At the DFT (r2SCAN) level, Cu1 Hf1 Ir1 Sc1 (F4̄3m) shows an intrinsic resistivity at 300 K of 36.9 μΩ-cm.

According to DFT (LDA), Al3 Co2 Pt1 (P4/mmm) has a density of states within about 0.2 eV of the Fermi energy of 0.311 states/eV per atom.

At the hybrid DFT (HSE06) level, In1 Mg1 Rh1 Ti1 (F4̄3m) shows a calculated band gap of 0.81 eV.

According to OFR2, Co1 Ni1 P4 W2 (P3̄m1) has a formation energy from the elements of -0.52 eV/atom.